First-principles data

monoclinic intermetallic Ti2TaMo6(010) [C2/m], d_slab = 13.2 Å by r²SCAN -> near-Fermi-level density of states (DOS, window half-width ≈ 0.2 eV) 0.888 states/eV per atom
orthorhombic zirconium molybdenum nitride (ZrMoN2) [Pnma], (010) surface, d_slab = 6.1 Å by PBEsol -> near-Fermi-level density of states (DOS, window half-width ≈ 0.2 eV) 0.485 states/eV per atom
tetragonal intermetallic Ir2CoNi(100) [I-4m2], d_slab = 3.6 Å by HSE06 (remark: doubtful: the run may have ended in a false, metastable or unconverged electronic or spin state) -> near-Fermi-level density of states (DOS, window half-width ≈ 0.2 eV) 0.373 states/eV per atom, spin polarisation in the vicinity of the Fermi level 6.98 %
orthorhombic intermetallic Hf2TiNi2(001) [Immm], d_slab = 8.4 Å by PBEsol -> near-Fermi-level density of states (DOS, window half-width ≈ 0.2 eV) 1.399 states/eV per atom
tetragonal intermetallic SrCaAg(110) [I4mm], d_slab = 10.7 Å by HSE06 -> near-Fermi-level density of states (DOS, window half-width ≈ 0.2 eV) 0.691 states/eV per atom
rhombohedral intermetallic Ta2W3(0001) [R-3m], d_slab = 13.9 Å by HSE06 -> near-Fermi-level density of states (DOS, window half-width ≈ 0.2 eV) 0.625 states/eV per atom
cubic palladium silver antimonide (Pd2AgSb) [Fm-3m] by PBEsol -> near-Fermi-level density of states (DOS, window half-width ≈ 0.2 eV) 0.425 states/eV per atom, mean magnitude of the group velocity on the Fermi surface 7.125 10⁵ m/s
LuPo [Fm-3m], (110) surface, 13.0 Å film by PBEsol -> near-Fermi-level density of states (DOS, window half-width ≈ 0.2 eV) 0.850 states/eV per atom